Simulation summary

We ran DFT (LDA) on a 2D form of HfSnSe2Te2 (under an in-plane biaxial strain of +3%) and found that its density of states within about 0.2 eV of the Fermi level is 0.285 states/eV per atom.